| Formula | Space group | System | Theory | Remark | Result |
|---|---|---|---|---|---|
| SrPbHgO2Cl2 | Cm | - | DFT-PBEsol | - | εs 16 |
| Cd2PbSeTe2 | No. 156 | - | SevenNet-0 (machine-learned potential) | - | wavenumber of the lowest-lying optical phonon at the Brillouin zone centre (negative if imaginary) 18.54 cm^-1 |
| copper aluminium disulphide (CuAlS2) | No. 84 | - | DFT-HSE06 | doubtful: the cell may not be fully relaxed | GH 6.22 GPa; E_Hill 9.86 GPa; elastic constant C11 14.59 GPa; elastic constant C12 -2.82 GPa; elastic constant C13 -9.94 GPa; elastic constant C33 39.51 GPa |
| C2H6Cl5TaTe | No. 36 | - | r²SCAN+rVV10 | - | theoretical band gap 2.0 eV |
| LuCaRbF6 | No. 174 | - | WC | - | average electron effective mass 0.52 mₑ |
| Hg2PdK2Cl8 | No. 12 | biaxially strained by +3% in the (100) plane | DFT-PBEsol | doubtful | average electron effective mass 1.41 mₑ |
| open-framework elemental silicon (Si24) | - | +2.25% shear, axes [010] and [100] | N12 | - | strain energy per atom 1.624 meV atom⁻¹; tangential stress 1.122 GPa |
| YLaLi2S4 | No. 119 | - | DFT-PBEsol | - | hole effective mass (harmonic mean over directions) 1.061 mₑ |